Q: What does DFT-PBEsol give for Ge diffusion along the coincidence interface of Cu(111) with Ta-terminated WC-type TaN(0001) (matched at 4:3 surface cells, rotated by 30°, TaN strained by -0.6% and -0.6%) (remark: the same calculation in r2SCAN missed its lab check; an idealized interface; may depend on the cell's width)?
A: The activation energy in the easiest direction minus the bulk's is -0.83 eV and the activation energy in the easiest direction minus the bulk's, plus the segregation energy is -1.21 eV.

Q: What does PBE0-D3(BJ)/SMD//B3LYP-D4 give for the reaction in which HO2⁻ in water oxidizes the silicon–silicon bond of the Si model cluster SiH(SiH3)2-SiH3 (multistep oxidation pathway, [etchant] = 1 M, without additional explicit water) (remark: this method missed its lab check; with so few waters the barrier may be far off)?
A: The Gibbs energy barrier at 25 °C (largest rise from the reactants or any minimum reached first) is 25.0 kJ/mol and the log10 of the Eyring rate per bond in s⁻¹ (25 °C, 1 mol/L of etchant) is 8.4.

Task: estimate the HSE06 ΔSCF on r2SCAN+rVV10 geometries result for a surface Zr atom (bonded to 4 O, and to Cl of the adsorbate; 0.9 Å below the adsorbate-free surface's top heavy atom) beside reacted SiMe3Cl (split into C3H9Si (on O) and Cl (on Zr)) on bare monoclinic ZrO2(001) (coverage 0.93 per nm²) (remark: its lab check passed, but had no case like this; the surface is metastable, as it has a lower form; its calibration, in a metal, may not carry over; other products may be lower; less sure for a transition metal in a compound).
Answer: core-level Zr 3d5/2 binding energy (from the vacuum level of the adsorbate-free surface, calibrated to one measured line) 187.23 eV

Q: What does BEEF-vdW on rev-vdW-DF2 geometries give for an ordered monolayer of the carboxylic acid C7H6O2 (R-COOH → RCOO* + ½ H2, R = phenyl) on pristine ZrN(100) (surface density 3.18 molecules per nm², 1 in each cell) (remark: this kind of calculation missed its lab check; such changes were mostly too negative)?
A: The change in work function on coating is -0.03 eV.

Q: What does DFT-PBEsol give for the band of the Hf-S stretch of S bonded to Ge and Hf (mixed with the Ge-S stretch of S bonded to Ge and Hf; one mode per cell) at the reacting site after the step S-H* + HfCl4 → S-HfCl3* + HCl on Ge(100)-(2×1) surface made up of H–Ge–Ge–SH dimers with all SH groups on one side of the row (1.3 nm² surface cell) (remark: not checked against measurements; the product may have lower forms)?
A: The infrared intensity (per cell, field normal to the surface) is 0.4 km/mol.

Q: What does DFT-r2SCAN give for polar orthorhombic Hf0.5Zr0.5O2 (Pca2₁) with N on 3.12% of anion sites, charge-compensated by vacancies on 1.56% of O sites ((111) film, biaxial strain ε = 0%, one quasi-random cation arrangement in a Hf16Zr16O61N2 cell) (remark: not checked against measurements)?
A: The lattice constant a is 5.270 Å, the lattice constant b is 5.054 Å and the lattice constant c is 5.095 Å.

Task: estimate the rev-vdW-DF2 result for the band of the skeletal bend at C bonded to three C and Hf (mixed with the skeletal bend at CH bonded to two C and Hf; 2 modes per cell) at the reacting site after the step O-H* + Hf(MeCp)2Me(OMe) → O-Hf(MeCp)2Me* + MeOH on α-cristobalite SiO2(101) with 4.9 single silanols per nm² (1.6 nm² cell) (remark: such values missed their lab check in r2SCAN+rVV10; the product may have lower forms).
Answer: harmonic wavenumber (intensity-weighted mean) 609 cm-1

Task: estimate the DFT-r2SCAN result for Pd at the (11-22)[1-100] symmetric tilt grain boundary in hcp Ru (substituting on the most compressed Ru site, one solute atom per 0.95 nm²) (remark: this method missed its lab check).
Answer: segregation energy from a substitutional site in bulk Ru (negative if bound) -0.06 eV

Q: What does rev-vdW-DF2 give for the reaction H2O2* → OOH* + H* on Mo(110) precovered with 8.9 Cl per nm² (1.12 nm² cell) (remark: this method missed its lab check on clean surfaces' barriers; only an estimate, as no saddle converged; a reactant or product has no intact minimum)?
A: The energy of the transition state relative to the gas-phase reactant is 0.74 eV.

Q: What does DD-PBE0 + transition-state theory with r2SCAN prefactors give for interstitial H in amorphous In-Ga-Mg oxide (In:Ga:Mg = 1:1:1) (154-atom sample no. 2) (remark: a learned potential made the glass; the activation energy is too high, to judge by measurements on In-Ga-Zn oxides)?
A: The activation energy of the defect's diffusivity (charge +1, 100 to 400 °C) is 0.94 eV and the log10 of the diffusivity's Arrhenius prefactor in cm²/s (charge +1, 100 to 400 °C) is -2.5.

Q: What does r2SCAN+rVV10//rev-vdW-DF2 give for Pt(CH3)2(CO)2(ads) → Pt(CH2)(CH3)(CO)2(ads) + H(ads) on Si-terminated PtSi(011), axes b < a < c, at an I precoverage of 5.7 nm⁻² (supercell area of 1.58 nm²) (remark: the same calculation in rev-vdW-DF2 missed its lab check on clean surfaces' barriers; the surface itself rearranges)?
A: The activation barrier from the adsorbed reactant is 2.55 eV and the energy of the transition state relative to the gas-phase reactant is 2.02 eV.

Q: What does ωB97M-V/SMD//B3LYP-D4 with no outer waters give for the complexation equilibrium [Co(H2PO4)(H2O)5]²⁺ + H2PO4⁻ ⇌ [Co(H2PO4)2(H2O)4]⁺ + H2O in water (ligand, in any protonation state: phosphate) (remark: this method missed its lab check; the method's mean absolute error on like measurements is 9.3 log units)?
A: The log10 of the binding constant at 25 °C is 11.4 and the standard Gibbs energy of reaction at 25 °C is -65.2 kJ/mol.

Task: estimate the HISS result for V_O near the a-Al2O3/1L-WSe2 interface (within amorphous Al2O3 at 3.8 Å from interface 2, bonded neighbors of site: 3 Al, EF − EV(monolayer WSe2) = 0, vs. molecular O2) (remark: one site in one model; not converged with the cell's size; a lower structure may be missing; not checked against measurements).
Answer: formation energy (charge +2) 2.39 eV

Task: estimate the DFT-r2SCAN result for In on Sn's site next to N on O's site in rutile SnO2 (space group P42/mnm) (charge +3, C1 symmetry, local vibrational mode: the 2nd highest of 2 found about its light atoms, an asymmetric O-N-O stretch) (remark: its lab check passed, but had no case like this).
Answer: isotope shift of the harmonic wavenumber (¹⁵N in place of ¹⁴N at the defect's N) -15.7 cm-1 and isotope shift of the harmonic wavenumber (¹⁸O in place of ¹⁶O at an O 1.38 Å from the defect's N) -10.0 cm-1

Task: estimate the DFT-r2SCAN result for a free-standing 2.94 nm thick (110) film of molybdenum disilicide (space group I4/mmm) (13-atomic-layer slab, ordered H adsorption on the top side at a coverage of 5.6 × 10¹⁴ atoms/cm²).
Answer: relaxed interlayer spacing (layers 1 and 2 from the top) 2.255 Å, relaxed interlayer spacing (layers 2 and 3 from the top) 2.273 Å and relaxed interlayer spacing (layers 3 and 4 from the top) 2.264 Å

Q: What does PBEsol with a finer k-mesh on r2SCAN+rVV10 geometries give for a shorted capacitor of wurtzite AlN (0001) between Pt(111) electrodes (8 cation planes thick, fcc Pt strained to fit the film, abrupt single-domain model, with 1 N added for each outermost cation at its top interface, polarized toward the top interface) (remark: the same calculation in HSE06 missed its lab check; an electrode reconstructed)?
A: The electron barrier (interface that the polarization points away from) is 2.93 eV, the electron barrier (interface that the polarization points toward) is 1.87 eV, the hole barrier (interface that the polarization points away from) is 1.26 eV and the hole barrier (interface that the polarization points toward) is 2.32 eV.

Q: What does ωB97M-V/SMD//B3LYP-D4 give for aqueous HF2⁻ attack on the Si-H bond of the H-rich nitride or polysilazane model cluster SiH(NH2)2-H (3 extra explicit H2O, [etchant] = 1 M, associative pathway) (remark: this method missed its lab check)?
A: The electronic energy of the third intermediate relative to the separated reactants (with the bond broken and a new group on the center) is -54.2 kJ/mol, the electronic energy of the fourth transition state relative to the separated reactants (H transfer) is -46.5 kJ/mol and the electronic energy of the product complex relative to the separated reactants is -163.3 kJ/mol.

Q: What does PBEsol on rescaled r2SCAN geometries give for a free-standing 0.66 nm thick (112) film of niobium phosphide (space group I4_1md) (6-atomic-layer slab with inequivalent surfaces, ordered O overlayer adsorbed on the Nb-terminated top at a coverage of 3.4 atoms nm⁻², current in the [11-1] direction at 300 K) (remark: not checked against measurements; for the clean film: functionals differ widely on its moments)?
A: The ratio to the clean film's ballistic conductance (along the same crystal direction) is 0.633.

Task: estimate the HSE06 on r2SCAN geometries result for the metal with the most spin at an O vacancy holding one H (charge 0; with one electron trapped on metals) in amorphous In-Ga-Zn oxide (In:Ga:Zn = 1:3:6) (remark: not checked against measurements; a learned potential made the glass; this method's Ga and In couplings were 30 to 70% too small in two measured radicals; the isotropic part lacks core polarization; such forms are almost never the stable ones; some sites may ionize in a larger cell).
Answer: isotropic ⁶⁹Ga hyperfine coupling (mean over 16 sites where that is Ga) 1997 MHz, isotropic ⁶⁹Ga hyperfine coupling (lowest of 16 sites where that is Ga) 1046 MHz, isotropic ⁶⁹Ga hyperfine coupling (highest of 16 sites where that is Ga) 3925 MHz, scatter (1σ) of the isotropic ⁶⁹Ga hyperfine coupling (over 16 sites where that is Ga) 767 MHz, isotropic ⁶⁹Ga hyperfine coupling (mean over the 13 sites where it's bonded to 3 O) 2080 MHz and isotropic ⁶⁹Ga hyperfine coupling (mean over the 3 sites where it's bonded to 3 O and 1 H) 1639 MHz

Q: What does r2SCAN ΔSCF on HSE06 geometries give for an N atom (bonded to 3 Si at 1.72 to 1.73 Å; 4.5 Å from the defect's centre; 1.0 Å into the amorphous SiO2 from the interface at the Si face (0001) of 4H-SiC) at an O vacancy (charge 0; 3.9 Å into the amorphous SiO2 from the interface at the Si face (0001) of 4H-SiC) in a stack of nitrided SiO2 on the polar faces of 4H-SiC (remark: atoms' shifts narrowly missed their lab check; one small model of the interface)?
A: The core-level N 1s binding energy (from the valence band maximum of 4H-SiC, calibrated to one measured line) is 396.38 eV.

Q: What does DD-PBE0 on HSE06 geometries give for the N-Si pair (NO–SiHf) in hafnon (hafnium silicate) (charge 0, spin 1/2, about Cs symmetry, nucleus: O with 1 Si at 1.59 Å and 1 Hf at 1.99 Å, 2.83 Å from the atom with the most spin, mean of 2 alike)?
A: The isotropic ¹⁷O hyperfine coupling a is -1.87 MHz, the axial ¹⁷O hyperfine coupling b (A∥ = a + 2b) is -1.50 MHz, the quadrupole coupling eQVzz/h of ¹⁷O is -3.72 MHz and the net spin on the atom (in its Voronoi cell) is 0.006 electrons.

Task: estimate the DD-RSH-CAM result for vanadium on the Dy site in dysprosium oxide (space group Ia-3) (substitutional on Wyckoff letter d (multiplicity 24), surrounded by 6 oxygen atoms averaging 2.28 Å away) (remark: this method missed its lab check on levels).
Answer: zero phonon line (electron capture at charge +1) 3.70 eV, relaxation energy (electron capture at charge +1) 1.52 eV, mean phonon energy (electron capture at charge +1) 76 meV, lower bound on the Huang Rhys factor (electron capture at charge +1) 20.0, classical barrier to nonradiative capture (electron capture at charge +1) 0.78 eV and emission peak if radiative (electron capture at charge +1) 2.18 eV

Q: What does PBEsol on HSE06 geometries give for Sn on the P site (SnP) in cubic gallium phosphide (charge 0, spin 1/2, about C1 symmetry, nucleus: Sn with 4 Ga at 2.52 to 2.66 Å, part of the defect and with the most spin) (remark: the isotropic part lacks core polarization)?
A: The isotropic ¹¹⁹Sn hyperfine coupling a is 49.5 MHz and the axial ¹¹⁹Sn hyperfine coupling b (A∥ = a + 2b) is -246 MHz.

Task: estimate the rev-vdW-DF2 result for HCO_ads on rhodium (100).
Answer: net Bader charge on the adsorbate -0.51 e, work function change on adsorption (one adsorbate per 1.16 nm²) -0.11 eV and highest harmonic wavenumber of the adsorbate 2886 cm-1

Task: estimate the DFT-PBEsol result for the band of the Mo-O stretch of O bonded to Mo (one mode per cell) at the reacting site after the step O-H* + MoF6 → O-MoF5* + HF on hydroxylated monoclinic HfO2(-111), with 2.3 terminal OH and 2.3 bridging OH per nm² (1.3 nm² cell) (remark: such values missed their lab check in r2SCAN+rVV10; other bonds also changed, which the equation doesn't show; the product may have lower forms).
Answer: harmonic wavenumber 983 cm-1

Task: estimate the DFT-HSE06 result for fluorine incorporated in place of oxygen in an amorphous In-Zn-O network (In-to-Zn ratio of 2 to 1) (site: O, original first shell: 3 In at 2.09/2.22/2.25 Å + 1 Zn at 2.47 Å) (remark: a learned potential made the glass; not checked against measurements; one site in one model; includes a lasting rearrangement of the glass).
Answer: Fermi level, counted upwards from the conduction band minimum, at which the ion takes two electrons and parts into a neutral O vacancy and a distant ion (charge +1) 0.60 eV

Task: estimate the r2SCAN+rVV10 result for (001)-oriented polar orthorhombic ZrO2 (space group Pca2_1) between short-circuited (110)-oriented tungsten electrodes (8 cation planes thick, bcc W strained to fit the film, abrupt single-domain model, polarization counted from cubic fluorite, with 1 O added for each outermost cation at its top interface, polarized toward the top interface) (remark: not checked against measurements).
Answer: out-of-plane polarization in the film's middle as a share of the bulk's 93 %

Q: What does optB88-vdW//rev-vdW-DF2 give for the reaction Cu(P(CH3)3)(acac)* → Cu(CH3C(O)CHC(CH2)O)(P(CH3)3)* + H* on Al-terminated θ-CuAl2(001) precovered with 15.9 Al per nm² (1.83 nm² cell, acac: acetylacetonate) (remark: the same calculation in rev-vdW-DF2 missed its lab check on clean surfaces' barriers; the surface itself rearranges)?
A: The energy of the transition state relative to the gas-phase reactant is -1.80 eV.

Task: estimate the DFT-r2SCAN result for the Ca-Zr pair (CaAl–ZrAl) in alpha-alumina (lowest-energy structure taken separately for each charge) (remark: not checked against measurements).
Answer: lowest principal value of the elastic dipole (positive if it expands the crystal) (charge 0) 27.6 eV, middle principal value of the elastic dipole (positive if it expands the crystal) (charge 0) 41.2 eV and highest principal value of the elastic dipole (positive if it expands the crystal) (charge 0) 41.2 eV

Task: estimate the DFT-r2SCAN result for interstitial Ge in amorphous Ru72B28 (geometry-optimized from the largest cavities, site average) (remark: a learned potential made the glass).
Answer: Bader charge of Ge (at the easiest hop's saddle) 0.35 e, Bader volume of Ge (at the easiest hop's saddle) 12.3 Å³, magnetic moment of Ge (at the easiest hop's saddle) 0 μB and distance from Ge to its nearest atom (at the easiest hop's saddle) 2.33 Å

Task: estimate the r2SCAN ΔSCF on HSE06 geometries result for a Zn atom (bonded to 3 O at 1.99 to 2.10 Å and 1 Ga at 2.46 Å; 1.8 Å from the defect's centre; 3.9 Å into the amorphous InGaZnO4 from the interface) at an O vacancy (charge 0; 3.9 Å into the amorphous InGaZnO4 from the interface) in a stack of a-Al2O3 on a-InGaZnO4 (remark: atoms' shifts narrowly missed their lab check; one small model of the interface; includes a wider rearrangement of the stack).
Answer: core-level Zn 2p binding-energy shift (relative to the mean line inside the amorphous InGaZnO4 without the defect) -0.25 eV

Q: What does PBEsol on r2SCAN+rVV10 geometries give for a (111)-oriented rock-salt MgO/CaO superlattice (2/2 cation-layer stacking, stress-free, R-3m symmetry, apc ≤ bpc ≤ cpc) (remark: this method missed its lab check)?
A: The optical permittivity along a is 3.66, the optical permittivity along b is 3.66 and the optical permittivity along c is 3.66.